AsP in R-3m / r2SCAN+rVV10 / elastic constant (C11): 160 GPa / elastic constant (C12): 32.7 GPa / elastic constant (C13): 18.3 GPa / elastic constant (C33): 26.6 GPa / elastic constant (C44): 13.2 GPa / elastic constant (C14): 8.8 GPa
PoCl in C2/m / HSE06 / calculated band gap: 1.01 eV
double perovskite lanthanum magnesium titanate / r2SCAN / bulk over shear modulus: 1.74 / longitudinal sound speed: 6.79 km/s / transverse sound speed: 3.87 km/s / mean sound speed: 4.30 km/s / Debye temperature: 556 K / minimum lattice thermal conductivity: 1.5 W/(m K)
KAlGe2O6 in C2/c / r2SCAN shifted to the HSE06 gap / refractive index at long wavelengths: 1.60 / electronic permittivity: 2.57 / refractive index at 589 nm: 1.62 / birefringence at long wavelengths: 0.023 / birefringence at 589 nm: 0.023 / Abbe number: 56
Zr6Cu16Al7 intermetallic in Fm-3m / r2SCAN / electrons per atom (filled shells, Zr 4d): 3.1 / band centre from the Fermi level (filled shells, Zr 4d): -2.04 eV / electrons per atom (filled shells, Cu 3d): 9.7 / band centre from the Fermi level (filled shells, Cu 3d): -3.60 eV / electrons per atom (filled shells, Al 3p): 2.8 / band centre from the Fermi level (filled shells, Al 3p): -3.29 eV
La8Bi3Te4Se in R-3m / r2SCAN+rVV10 / states at Fermi level with spin-orbit coupling: 0.45 per eV per atom
Heusler HoPd2Sn / r2SCAN / energy of formation: -0.92 eV per atom
LaAc2ThBi4 intermetallic in P2/m / r2SCAN+rVV10 / energy of formation: -1.17 eV per atom
barium rhodium copper nitride Ba2RhCuN in P4/mmm / r2SCAN+rVV10 / field gradient Vzz (Cu): -0.66 ×10²¹ V/m² / field gradient's asymmetry (Cu): 0.00 / quadrupole coupling size (Cu): 3.52 MHz / highest NQR line (Cu): 1.76 MHz / field gradient Vzz (N): -3.79 ×10²¹ V/m² / field gradient's asymmetry (N): 0.00
lead aluminum oxide PbAl2O5 in Cmcm / r2SCAN / distance to the next valence band: 0.00 eV
Y2ScCBi in P4/mmm / r2SCAN / nearest neighbours (Sc–C): 2.29 Å / nearest neighbours (Y–C): 2.46 Å / nearest neighbours (Y–Bi): 3.36 Å
Ca2CuIrO6 in P-1 / r2SCAN / sizes of spin moments (with spin-orbit coupling, Cu): 0.55 μB / sizes of spin moments (with spin-orbit coupling, Ir): 0.98 μB